FeGe (C2/m) by r²SCAN => average vibrational frequency of the iron atoms 204 cm^-1, average vibrational frequency of the germanium atoms 159 cm^-1
Co(C2H8N2)(C2O4) (P-1) by r2SCAN+rVV10 => average vibrational frequency of the nitrogen atoms 641 cm^-1, average vibrational frequency of the hydrogen atoms 1756 cm^-1, average vibrational frequency of the cobalt atoms 204 cm^-1, average vibrational frequency of the carbon atoms 893 cm^-1, average vibrational frequency of the oxygen atoms 504 cm^-1
NASICON-type CdZr4(PO4)6 by r²SCAN => average vibrational frequency of the cadmium atoms 99 cm^-1, average vibrational frequency of the zirconium atoms 235 cm^-1, average vibrational frequency of the phosphorus atoms 654 cm^-1, average vibrational frequency of the oxygen atoms 500 cm^-1
MgFeP2O7 (P-1) by r2SCAN+U => average vibrational frequency of the magnesium atoms 305 cm^-1, average vibrational frequency of the iron atoms 197 cm^-1, average vibrational frequency of the phosphorus atoms 647 cm^-1, average vibrational frequency of the oxygen atoms 529 cm^-1
GeTeSe (Immm) by r2SCAN+rVV10 => average vibrational frequency of the germanium atoms 180 cm^-1, average vibrational frequency of the tellurium atoms 95 cm^-1, average vibrational frequency of the selenium atoms 124 cm^-1
MgPd2PtO6 (Cmmm) by r²SCAN => average vibrational frequency of the magnesium atoms 233 cm^-1, average vibrational frequency of the palladium atoms 258 cm^-1, average vibrational frequency of the platinum atoms 167 cm^-1, average vibrational frequency of the oxygen atoms 504 cm^-1
AlRuO4 (P21/c) by r²SCAN => average vibrational frequency of the aluminum atoms 376 cm^-1, average vibrational frequency of the ruthenium atoms 270 cm^-1, average vibrational frequency of the oxygen atoms 496 cm^-1
T′-Pr2CuO4 by r²SCAN => average vibrational frequency of the praseodymium atoms 148 cm^-1, average vibrational frequency of the copper atoms 200 cm^-1, average vibrational frequency of the oxygen atoms 375 cm^-1
Al2(SeO3)3 (P63/m) by r²SCAN => average vibrational frequency of the aluminum atoms 407 cm^-1, average vibrational frequency of the selenium atoms 276 cm^-1, average vibrational frequency of the oxygen atoms 471 cm^-1
6H-Ba3CaIr2O9 (C2/c) by r²SCAN => ⟨ωph⟩ 290 cm^-1, θD (from mean phonon frequency) 557 K, widest phononic band gap 123 cm^-1, zero-point energy 54.0 meV/atom, specific heat cv at 298 K 0.314 J/(g K)
CuCoGaO4 (Imma) by r2SCAN+U => ⟨ωph⟩ 364 cm^-1, θD (from mean phonon frequency) 699 K, widest phononic band gap 54 cm^-1, zero-point energy 67.7 meV/atom, specific heat cv at 298 K 0.520 J/(g K)
La2GaAlO6 (C2/m) by r²SCAN => average vibrational frequency of the lanthanum atoms 133 cm^-1, average vibrational frequency of the gallium atoms 249 cm^-1, average vibrational frequency of the aluminum atoms 420 cm^-1, average vibrational frequency of the oxygen atoms 416 cm^-1
G-phase Ta6Co16Si7 by r²SCAN => average vibrational frequency of the tantalum atoms 120 cm^-1, average vibrational frequency of the cobalt atoms 243 cm^-1, average vibrational frequency of the silicon atoms 361 cm^-1
beta-MgMoO4 (C2/m) by r²SCAN => average vibrational frequency of the magnesium atoms 308 cm^-1, average vibrational frequency of the molybdenum atoms 300 cm^-1, average vibrational frequency of the oxygen atoms 447 cm^-1
K2Pd3Se4 (Fddd) by r2SCAN+rVV10 => average vibrational frequency of the potassium atoms 91 cm^-1, average vibrational frequency of the palladium atoms 143 cm^-1, average vibrational frequency of the selenium atoms 150 cm^-1
Hf3Zn3N (Fd-3m) by r²SCAN => average vibrational frequency of the hafnium atoms 124 cm^-1, average vibrational frequency of the zinc atoms 160 cm^-1, average vibrational frequency of the nitrogen atoms 493 cm^-1